Computed values

We ran B3LYP-D4/C-PCM with no outer waters on the aqueous species Ru(CH$_4$N$_2$O)(H$_2$O)$_5$³⁺ (octahedral, doublet, ligand bound by 1 carbonyl O; ligand, in any protonation state: urea) and found that its bond length from Ru to the ligand's carbonyl O is 1.983 Å, its shortest ruthenium–water bond length is 2.045 Å and its longest Ru–O(aqua) distance is 2.088 Å.